DFT results

trigonal ordered Cs0.5Na0.5CdSb (11-20) (P-3m1, trigonal), thickness t = 9.7 Å by r²SCAN => mean distance to the nearest neighbour 3.059 Å, distance between the film's outermost nuclei 8.171 Å, shortest distance between two atoms 2.817 Å
orthorhombic Ga2Fe3Ge4 (Cmcm, orthorhombic) by GGA-PBEsol => formation energy -0.16 eV/atom
trigonal Co2Fe7 (0001) (P-3m1, trigonal), thickness t = 14.6 Å by r²SCAN => surface energy 3.08 J/m2
monoclinic Sc10Sb3As5Se2 (Pm, monoclinic) by HSE => volume 21.8 Å³/atom
monoclinic ordered Cd0.6Hg0.4S0.4Te0.6 (010) (Cm, monoclinic), thickness t = 8.8 Å by HSE03 => electron affinity 4.05 eV
stannite Cu2HgGeS4 (I-42m), Co substituting for Ge, 1 in 5 by r²SCAN => net spin moment of the cell 1 μB, largest spin moment on one atom 1.943 μB
CaMgAsO4F (C2/c), Na substituting for Ca, 1 in 4 by HISS => calculated widest gap near the Fermi level 4.659 eV, calculated gap between filled and empty levels 2.555 eV, net spin moment of the cell 1 μB, largest spin moment on one atom 0.450 μB
monoclinic NbAs2 (100) (C2/m, monoclinic), thickness t = 12.2 Å by GGA-PBEsol => surface energy 1.67 J/m2
PtSn2Hf2Se10, free-standing 2D crystal by vdW-DF-C09 => ionization energy 5.95 eV
monoclinic C3N2H4I (C2/m, monoclinic) by HSEsol => calculated band gap 3.84 eV
tetragonal USbBi (P4/nmm, tetragonal), bismuth-site arsenic, substitution level 1/8 by GGA-PBEsol => lattice constant a 4.323 Å, lattice constant c 8.582 Å, mean distance from the doped site to its 12 nearest neighbours 3.324 Å, change in volume per atom -1.993 %
Ni6AuAg3In2 (P3m1) by rev-vdW-DF2 (remark: doubtful: it includes the strain energy of another functional's geometry) => formation energy 0.09 eV/atom
Ti6TaSiC4 (P-6m2), neutral Ta vacancy, 48-atom cell, from the pure elements by r²SCAN+SOC (remark: doubtful: it includes the strain energy of another functional's geometry) => formation energy 2.50 eV
tetragonal AuCs2Br7 (I4/mmm, tetragonal), neutral interstitial bromine, 30-atom simulation cell by LDA => calculated gap between filled and empty levels 0.000 eV
hexagonal MoTiB4 (P6/mmm, hexagonal), neutral molybdenum vacancy defect, 24-atom simulation cell by r²SCAN => mean outward shift of the defect site's first shell of neighbours -0.053 Å, largest shift of a host atom 0.060 Å
orthorhombic ordered In0.25Al0.75As (I212121, orthorhombic), neutral arsenic vacancy defect (next to 3 Al and 1 In), 32-atom host supercell, chemical potentials taken from the elemental phases by SevenNet-0 (machine-learned potential) => formation energy 2.61 eV
tetragonal BiMg8 (I4/mmm, tetragonal) by r²SCAN => volume 23.4 Å³/atom
Al2GaPdLa, (100) thin film, film thickness ca. 9 Å, Miller indices {100} in the underlying tetragonal lattice, Tl substitution at the outermost Al positions by HSE => work function 4.04 eV
hexagonal Co5Fe (10-10) (P-62m, hexagonal), thickness t = 14.8 Å by LDA => work function 4.28 eV
tetragonal Ag4RuY5 (101) (P4/mmm, tetragonal), thickness t = 10.3 Å by HSE12s => calculated band gap 0.00 eV
triclinic ordered Ba2Zn0.5Hg0.5As0.5P1.5 (P1, triclinic) by GGA-PBEsol => density 5.566 g/cm³, mean distance to the nearest neighbour 2.799 Å, lattice constant a 8.681 Å, lattice constant b 8.810 Å, lattice constant c 9.069 Å, mean distance from Hg to its 4 nearest neighbours 2.779 Å
orthorhombic Zn3AuCa (110) (Cmcm, orthorhombic), thickness t = 10.2 Å by GGA-PBEsol => surface energy 0.85 J/m2
monoclinic AgLaCaTe3 (110) (P21/m, monoclinic), thickness t = 7.7 Å by optB86b-vdW => calculated band gap 1.14 eV
Y3Sc3In2N8 (P2/m), neutral N vacancy (next to 1 In, 2 Sc and 3 Y), 32-atom cell, from the pure elements by r²SCAN => formation energy 3.58 eV
hexagonal V3Ag2S6Te (10-10) (P-62m, hexagonal), thickness t = 14.1 Å by GGA-PBEsol => work function 4.60 eV
TbOCl (P4/nmm), (100) surface, 5.8 Å film by HSE => ionization energy 6.49 eV
stannite ZnCu2SiTe4 (I-42m, tetragonal), silicon-site boron, substitution level 1/4 by BEEF-vdW (remark: doubtful: it includes the strain energy of another functional's geometry) => substitution energy 1.09 eV
monoclinic Cu2Au8Mn (110) (C2/m, monoclinic), thickness t = 7.7 Å by BEEF-vdW => density of states within about 0.2 eV of the Fermi level 0.370 states/eV per atom, spin polarisation near the Fermi level -11.15 %, largest spin moment on one atom 4.078 μB
CoPtNi2Si5 (P3m1) by MACE-MPA-0 (machine-learned potential) => elastic constant C44 45.18 GPa, Poisson's ratio (Hill average) 0.385, longitudinal speed of sound in a polycrystal 5.580 km/s, transverse speed of sound in a polycrystal 2.414 km/s, elastic Debye temperature 339.1 K
monoclinic Ga4Ag8Sr (C2/m, monoclinic), neutral silver vacancy defect (10-fold site), 26-atom simulation cell by rev-vdW-DF2 => density of states within about 0.4 eV of the Fermi level 0.327 states/eV per atom
cubic ZnRh2Ge (110) (Fm-3m, cubic), thickness t = 8.4 Å by r²SCAN+D3(BJ)-ATM => surface energy 1.52 J/m2
MgZn3SeSTe2 (C2) by SevenNet-l3i5 (machine-learned potential) => formation energy -0.71 eV/atom